Pt2Ni3Pb4 [P3m1], P = 6 GPa; r²SCAN; lattice constant a: 4.253 Å; lattice constant c: 10.42 Å; density: 14.20 g/cm³; mean distance to the nearest neighbour: 2.600 Å; shortest distance from Ni to its first shell of neighbours: 2.465 Å; longest distance from Ni to its first shell of neighbours: 2.810 Å
pyrite platinum pernitride, (001) biaxial strain, ε = +0.8%; HSE; volume: 9 Å³/atom
Pt5PbP [P4/mmm], -1.2% biaxial strain in the (110) plane; GGA-PBEsol; density of states within about 0.2 eV of the Fermi level: 0.371 states/eV per atom; energy relative to the unstrained cell: 5.700 meV/atom; mean in-plane stress, positive in tension: -4.759 GPa
Hf2NbTl [Cmcm]; HISS; density of states within about 0.2 eV of the Fermi level: 0.675 states/eV per atom
PbCdSn2Te4 [I4/mmm]; WC (remark: doubtful: it includes the strain energy of another functional's geometry); formation energy: -0.3 eV/atom
Cu8Ti3 [C2/m]; SevenNet-0 (machine-learned potential); bulk modulus: 88 GPa
C2H18CdN2O12S2 [P-1], +1.6% biaxial strain in the (001) plane, other dimensions held; r²SCAN+D3(BJ) (remark: doubtful); hole mass (harmonic mean over directions): 4.420 m_e
CoNiPd2 [P-6m2]; GGA-PBEsol; volume: 13 Å³/atom
MgZn2InGaO6 [Pm]; PET-OMat-S (machine-learned potential); volume: 12 Å³/atom
FrAgSnCl2F4 [C2], (001) biaxial strain, ε = +1.6%; HSE06+BSE; binding energy of the lowest direct exciton: 2.136 eV
HfZnGa2 [P4/mmm]; MACE-MPA-0 (machine-learned potential); volume: 17 Å³/atom
PtAgO2 [P2/m]; vdW-DF2; calculated smallest direct gap: 0.613 eV
Zr3Mn2Cu [Cmmm]; r²SCAN; density of states within about 0.2 eV of the Fermi level: 0.795 states/eV per atom
Ni2Cu4Al [R3m], -0.8% biaxial strain in the (0001) plane; HSE03; calculated band gap: 0.0 eV
NaCu2InTiSe4 [P-42m]; TPSS; mean electron effective mass: 0.73 m_e
BaAsP2 [P-1]; GGA-PBEsol; shear modulus (Hill average): 24.17 GPa; Young's modulus (Hill average): 61.45 GPa; Poisson's ratio (Hill average): 0.271; longitudinal speed of sound in a polycrystal: 4.097 km/s; transverse speed of sound in a polycrystal: 2.296 km/s
Zr3Co4Ge4 [Immm]; PET-OMat-S (machine-learned potential); volume: 15 Å³/atom
TaWIrPt5 [Amm2]; HSE; lowest optical phonon at the zone centre (negative if imaginary): 73.91 cm⁻¹
NaMnPO5 [P-1], +3% shear strain between [001] and [010]; GGA-PBEsol; largest spin moment on one atom: 2.370 μB; energy relative to the unstrained cell: 1.000 meV/atom; shear stress: 1.051 GPa
ScInTe3 [Cmc21], -4.5% [100] uniaxial strain, lateral dimensions fixed; HSE06+D3; mean distance to the nearest neighbour: 2.782 Å; shortest distance from Te to its first shell of neighbours: 2.722 Å; longest distance from Te to its first shell of neighbours: 2.967 Å
SrPtGe3 [I4mm]; r²SCAN; density of states within about 0.2 eV of the Fermi level: 0.319 states/eV per atom
RbKCdO2 [I4mm], (001) biaxial strain, ε = +1.5%; r²SCAN; volume: 23 Å³/atom
C15 PuAl2; GGA-PBEsol (remark: not the ground state); density of states within about 0.2 eV of the Fermi level: 1.937 states/eV per atom; spin polarisation near the Fermi level: 76.13 %; shear modulus (Hill average): 34.99 GPa; Young's modulus (Hill average): 91.67 GPa; elastic constant C11: 150.5 GPa; elastic constant C12: 45.20 GPa
MoMnCu6 [P-6m2]; r²SCAN (remark: not the ground state); density: 8.790 g/cm³; mean distance to the nearest neighbour: 2.552 Å; lattice constant a: 5.259 Å; lattice constant c: 4.197 Å; mean distance from the Cu site to its 12 nearest neighbours: 2.606 Å